{"formula": "ordered AlAs0.25Sb0.75", "sg": "#156", "xc": "DFT-PBEsol", "bulk modulus B [GPa]": 57}
{"formula": "PdTiZn2", "sg": "#59", "xc": "DFT (LDA)", "remark": "doubtful: it includes the strain energy of another functional's geometry", "ΔEf [eV atom⁻¹]": -0.42}
{"formula": "CsLaSe2", "sg": "#166", "xc": "r²SCAN-L", "computed E_gap [eV]": 2.38}
{"formula": "ordered In0.5Al0.5N", "sg": "#26", "case": "(010) plane strained biaxially by -2.4%, remaining dimensions unchanged", "experimental value": "In0.5Al0.5N (alloy, wurtzite, P63mc): optical gap 2.56 eV (film, sputtered on sapphire, degenerate n-type 10^20-10^21 cm-3, Burstein-Moss shifted)", "xc": "DFT-HSE06", "computed direct gap Eg,dir [eV]": 2.744}
{"formula": "CaCsH6Ir", "sg": "#216", "xc": "DFT-HSE06", "electron effective mass m* [m_0]": 0.92}
{"formula": "B2V3", "sg": "#127", "xc": "AM05", "DOS near EF (about ±0.2 eV) [states/eV per atom]": 0.367}
{"formula": "O6SeTe", "sg": "#148", "xc": "DFT-r2SCAN", "min. optical phonon freq. at Γ (imag. as negative) [cm^-1]": 233.1, "average high-frequency dielectric constant": 5.363, "polarization-averaged long-wavelength refractive index": 2.316}
{"formula": "Pd5Pt", "sg": "#187", "xc": "LDA (VWN)", "DOS near EF (about ±0.2 eV) [states/eV per atom]": 2.280}
{"formula": "Ti4NbCo5", "sg": "P4/mmm", "xc": "DFT-r2SCAN", "ΔEf [eV atom⁻¹]": -0.37}
{"formula": "Hf3O8Pb", "sg": "#71", "case": "-3% (001) biaxial strain", "xc": "DFT-PBEsol", "computed direct gap Eg,dir [eV]": 1.884}
{"formula": "RuNi3Al4", "sg": "P4/mmm", "xc": "MACE-MPA-0 (machine-learned potential)", "ΔEf [eV atom⁻¹]": -0.67}
{"formula": "CoAu2AgIn", "sg": "P3m1", "xc": "DFT-r2SCAN", "ΔEf [eV atom⁻¹]": 0.08}
{"formula": "Pb3Si4", "sg": "#166", "xc": "DFT-PBEsol", "cell volume per atom [A^3/atom]": 28.0}
{"formula": "BiCuSeO", "sg": "P4/nmm", "xc": "LDA+SOC", "cell volume per atom [A^3/atom]": 16.5}
{"formula": "ordered Ge0.7Si0.3", "sg": "#160", "case": "+0.8% (11-20) biaxial strain", "xc": "DFT-r2SCAN", "c [Å]": 48.83, "mass density [g cm⁻³]": 4.434, "mean nearest-neighbour distance [Å]": 2.416, "minimum first-shell coordination distance d_min of Ge [Å]": 2.418, "maximum distance from Ge to its first-shell neighbors [Å]": 2.474, "strain perpendicular to the (11-20) plane [%]": -0.319}
{"formula": "Ir5Pt3", "sg": "P4/mmm", "xc": "r²SCAN-L", "cell volume per atom [A^3/atom]": 15.0}